{"formula": "Ru(0001) under a methylated silica monolayer that faces it with 4 metal-bound oxygens per Si8O12 cell", "case": "mimicking a low-k dielectric surface", "xc": "rev-vdW-DF2", "remark": "not checked against measurements; an idealized interface", "energy gained as the hydroxylated monolayer bonds to the metal and releases H2 (positive if favorable) [J/m²]": 0.465}
{"formula": "Cu(111) under a methylated silica monolayer that faces it with 4 metal-bound oxygens per Si8O12 cell", "case": "mimicking a low-k dielectric surface", "xc": "RPBE+D4", "remark": "not checked against measurements; an idealized interface; its dispersion energy is unsure", "energy gained as the hydroxylated monolayer bonds to the metal and releases H2 (positive if favorable) [J/m²]": 0.462}
{"formula": "Rh(111) under a methylated silica monolayer that faces it with 4 metal-bound oxygens per Si8O12 cell", "case": "mimicking a low-k dielectric surface", "xc": "RPA", "remark": "not checked against measurements; an idealized interface; sensitive to the k-points", "energy gained as the hydroxylated monolayer bonds to the metal and releases H2 (positive if favorable) [J/m²]": 0.004}